At the LDA level, Pb3SnMgTe5 (space group R3m) (-3% uniaxial strain along [11-20]) shows a hole mass (harmonic mean over directions) of 0.259 m_e.
At the r2SCAN level, CsNa$_{2}$As (cesium sodium arsenide) (space group Pmmn) shows a hole mass (harmonic mean over directions) of 1.123 m_e.